La₄As₃S (space group Cmmm, No. 65) by r²SCAN+rVV10 -> optical transmission window width above the lowest-energy plasmon 0.38 eV, hyperbolic bandwidth 0.00 eV, CIELAB chroma C*ab 1, color coordinate L* 62, a* (redness/greenness) 1, CIELAB yellow-blue coordinate b* 1
Hf₂PdSb₃ (space group P4̄m2, No. 115) by Meep, on r²SCAN -> wire-grid polarizer extinction ratio at 248 nm 32.1 dB, WGP transmittance at 248 nm 49 %
CdZnGe2P4 (space group I-4), carriers: electrons by HSE06 with spin-orbit coupling where it matters, over all directions -> me* 0.26 m_e
BaLaMgRuO₆ (space group R3, No. 146) by r²SCAN -> cell volume per atom 13 Å^3/atom
RbGe₃As₃ (space group Pnma, No. 62) by Boltzmann equation in r²SCAN+rVV10 -> proportion of κ_lat due to interband phonon tunnelling at 300 K (r2SCAN with vdW interactions) 3.58 %, ratio of κL in the most conductive direction to that in the least conductive at 300 K (Boltzmann transport, r²SCAN) 13.17, lattice contribution to the thermal conductivity along the least conducting axis at 300 K, calculated by solving the BTE with the r²SCAN functional 0.43 W/m·K, mode-averaged phonon linewidth normalized by frequency at 300 K in r2SCAN with van der Waals corrections 1.0 %, BTE-calculated mean phonon thermal conductivity κph at 300 K using the r²SCAN functional 2.44 W/m·K
Ag₂ZrTeO₆ (space group R3̄, No. 148) by a learned potential, at 300 K with vibrations, on a structure that the potential relaxed and DFT didn't -> MLIP atomic volume at 300 K with phonon contributions 12.17 Å^3/atom
BaGa₃Sn (space group I4mm, No. 107) by r²SCAN+rVV10 -> ΔHf -0.5 eV/atom
Sc4GaTe (space group Pnma), (102) surface by r²SCAN -> workfunction 3.3 eV